Calculated properties

reaction MoOF4(g) + 1/2 (CH3)2NNH2(g) → Mo(s) + CO(g) + 1/2 N2(g) + 4 HF(g) by rev-vdW-DF2 (remark: this method missed its lab check, putting depositions too far uphill) -> ZPE-uncorrected reaction energy (electronic energies only) 3.15 eV, free energy of reaction, ΔGr, at 200 °C and a partial pressure of 1 bar for each gas 0.23 eV, free energy of reaction, ΔGr, at 300 °C and a partial pressure of 1 bar for each gas -0.33 eV, free energy of reaction, ΔGr, at 400 °C and a partial pressure of 1 bar for each gas -0.89 eV
the reaction Ru(CH2CHCH2)2(cod)(g) + 7 N2H4(g) → Ru(s) + 14 HCN(g) + 18 H2(g), cod: 1,5-cyclooctadiene by RPBE//rev-vdW-DF2 (remark: this method missed its lab check, putting depositions too far uphill) -> ZPE-uncorrected reaction energy (electronic energies only) 13.60 eV, free energy of reaction, ΔGr, at 200 °C and a partial pressure of 1 bar for each gas -7.59 eV, free energy of reaction, ΔGr, at 300 °C and a partial pressure of 1 bar for each gas -11.00 eV, free energy of reaction, ΔGr, at 400 °C and a partial pressure of 1 bar for each gas -14.46 eV